When MoW2Nb [P2/m, #10] (under biaxial strain of +2% in the (001) plane) is calculated with TPSS, the calculated bandgap is 0.0 eV.
We ran DFT-r2SCAN on PdZrSi4 [Amm2, #38] (remark: doubtful: it includes the strain energy of another functional's geometry) and found that its formation enthalpy is -0.2 eV/atom.
We ran DFT-r2SCAN on TiSiO4 [F-43m] and found that its calculated bandgap is 4.6 eV.
We ran PET-OMat-S (machine-learned potential) on TaNb3P4 [P1] (Cm order) and found that its mean atomic volume is 16 Å^3/atom.
When CuSbS2 [R3m] is calculated with DFT-PBE (remark: doubtful), the c-axis length is 21.60 angstrom.
We ran DFT-PBE on Ge3C [R3m, #160] (P = 12 GPa) and found that its mean atomic volume is 16 Å^3/atom.
We ran DFT-PBEsol on CoAg [P-6m2, #187] and found that its mean atomic volume is 14 Å^3/atom.
When TiWSSe3 [P3m1, #156] is calculated with GFN1-xTB (tight binding), the lowest Γ-point phonon frequency excluding acoustic modes (imaginary reported as negative) is 11.12 1/cm.
When In3PAsSb [Cm] (-3.6% biaxial strain in the (001) plane) is calculated with DFT-r2SCAN, the mean atomic volume is 28 Å^3/atom.
When a 2D form of ordered TlAl0.5Ga0.5SeTe is calculated with DFT-PBE (remark: doubtful), the EA is 4.6 eV.
When NiPdPtCo [Pm, #6] (under biaxial strain of -1% in the (001) plane) is calculated with EAM (force field), the mean atomic volume is 13 Å^3/atom.
We ran MACE-MPA-0 (machine-learned potential) on Ti3Nb5N8 [P2/m, #10] (ε_[010] = -2%, uniaxial) and found that its mean atomic volume is 10 Å^3/atom.
We ran DFT (LDA) on a 2D form of cobalt(II) chloride (CoCl2) (under an in-plane biaxial strain of +2.4%) and found that its magnetization M is 1.0 μB/atom.
We ran Stillinger-Weber (force field) on wurtzite cadmium sulphide [P63mc, #186] ((0001) plane strained biaxially by +2%, remaining dimensions unchanged) and found that its E(ε) − E(0) is 9.186 meV/atom and its mean in-plane normal stress in the tension-positive convention is 2.860 GPa.
When Co2Cu3AgSb2 [R3m, #160] is calculated with MACE-MPA-0 (machine-learned potential), the mean atomic volume is 16 Å^3/atom.
When Ga2InSb3 [P3m1, #156] is calculated with PET-OMAD-S (machine-learned potential), the Hill-averaged shear modulus G_H is 22.74 GPa, the aggregate Young's modulus Y (VRH) is 58.33 GPa, the elastic stiffness coefficient c11 is 79.20 GPa, the elastic stiffness coefficient c12 is 28.38 GPa, the elastic stiffness coefficient c13 is 24.47 GPa and the elastic stiffness coefficient c33 is 89.15 GPa.